Li2CdGeS4 [#31]; a calculation of effective masses (r2SCAN on HSE06+D3's structure, without spin-orbit coupling); energy separation to the next band at the valence band maximum 0.08 eV